Simulation summary

* rearranged form of bare monoclinic HfO2(001), then modified (O replaced by 2 Cl: 5.7 per nm²), recoil ejection of HfCl4 from the surface, kick along the outward normal to the group HfCl4 as a whole with ligands that it shared with its neighbours, which has 2 Hf-O and 3 Cl-Hf bonds to the surface and whose Hf lies 2.26 Å below the highest atom, 1.06 nm² cell at 0 K, one trajectory after a recoil of 6.713 eV: r2SCAN molecular dynamics (remark: may be off, as the trajectory didn't conserve energy well) peak force opposing HfCl4 ejection 4.98 eV/Å, HfCl4 rise at max. force 0.55 Å, polar ejection angle θ of HfCl4 at the moment of escape 13 degrees, lateral center-of-mass kinetic energy of HfCl4 upon detachment from the surface 0.03 eV, internal kinetic energy of HfCl4 at the moment of escape 0.33 eV, kinetic energy Ek of the slab as the HfCl4 comes free of the surface 1.69 eV